HSE gives the (110) surface of Ag4Cu (P4/mmm) (8.1 Å film) (remark: doubtful: it includes the strain energy of another functional's geometry) a surface energy γ of 0.90 J m-2.
PET-OMat-S+D3(BJ) (machine-learned potential) gives the (100) surface of KNaSmTaO5 (P4/nmm) (8.5 Å film) a surface energy γ of 1.03 J m-2.